Computed values

MoHfGaAlO8 (Cm, No. 8) by DFT (PBEsol) (remark: doubtful: the cell and its end members may not have kept one structure) => alloy formation enthalpy from the Cm parent compounds Ga2HfMoO8 and Al2HfMoO8 0.522 meV atom⁻¹